In₇GaAs₆Sb₂ in Pm, tin at the indium position (SnIn) (site 6 of 7), 1 in 14 by HSE06 (remark: doubtful) → energy of substitution 1.15 eV
CrTi2MoN4 in P3m1, W substituting for Cr, 1 in 4 by r2SCAN (remark: doubtful: it includes the strain energy of another functional's geometry) → energy of substitution -0.57 eV
In₄Ga₂PAs₅ in C2, titanium at the indium position (TiIn) (next to 3 As and 1 P), 1 in 12 by r2SCAN → energy of substitution -0.01 eV
Sc6AlN7 in R-3, O substituting for N (next to 6 Sc), 1 in 14 by PBEsol (remark: doubtful) → energy of substitution -3.10 eV
Sc₆SiSe₃S₂ in C2/m, indium at the scandium position (InSc) (site 2 of 2), 1 in 18 by PBEsol → energy of substitution 3.53 eV
CuInCr4S8 in F-43m, As substituting for S (next to 3 Cr and 1 In), 1 in 16 by r2SCAN+rVV10 (remark: doubtful: it includes the strain energy of another functional's geometry) → energy of substitution 2.28 eV
Bi2S3O12 in C2/c, Sb substituting for Bi, 1 in 4 by SevenNet-l3i5+D3(BJ) (machine-learned potential) → energy of substitution 0.74 eV
SnGe₄ in C2/m, antimony at the tin position (SbSn), 1 in 6 by r2SCAN → energy of substitution 0.24 eV